With r2SCAN, we obtain for LiCeNp2Se4 (P2/m) a heat of formation of -1.86 eV per atom.